compound	space group	system	method	result	measured
GaAlN2	R-3m	-	rev-vdW-DF2	lowest optical phonon at the zone centre (negative if imaginary) 175.2 cm⁻¹	-
GeSb2S4	R3m	-2.4% equibiaxial strain in (0001)	rev-vdW-DF2	lattice constant a 3.772 Å; lattice constant c 38.78 Å; density 4.634 g/cm³; mean distance to the nearest neighbour 2.641 Å; shortest distance from S to its first shell of neighbours 2.499 Å; longest distance from S to its first shell of neighbours 2.894 Å	-
Ge2ZrSnO6	Amm2	-	PBE	mean electron mass 0.44 m_e	-
KInS2	R-3m	+0.75% equibiaxial strain in (0001)	PBEsol	lattice constant a 3.906 Å; lattice constant c 21.58 Å; density 3.810 g/cm³; mean distance to the nearest neighbour 2.780 Å; shortest distance from S to its first shell of neighbours 2.661 Å; longest distance from S to its first shell of neighbours 2.661 Å	KInS2 (α-NaFeO2 type, R-3m): a = 3.875, c = 21.794 Å (normal conditions, quenched high-pressure phase)